Si(110) with one H on each top Si atom, etch step I(g) → I (on its neighbour Si), with the surface's Si-Si parted (the first reaction of I• near the Si-Si chain bond of (*Si)(*SiH)2SiI), 1.25 nm² cell by RPBE//r2SCAN+rVV10 (remark: not checked against measurements; without the halogen atom's spin-orbit coupling) → pre-reaction adsorption energy, negative for a bound state -0.16 eV, ΔE_rxn (separated reactants → product) -0.03 eV